{"formula": "Pb3SnS4", "sg": "Pm-3m", "xc": "SevenNet-l3i5 (machine-learned potential)", "remark": "doubtful: the cell and its end members may not have kept one structure", "mixing energy relative to PbS and SnS in the Fm-3m structure [meV atom⁻¹]": 3.699}
{"formula": "Sn3PbS4", "sg": "Pm-3m", "xc": "LDA", "remark": "doubtful: the cell and its end members may not have kept one structure", "mixing energy relative to PbS and SnS in the Fm-3m structure [meV atom⁻¹]": 3.405}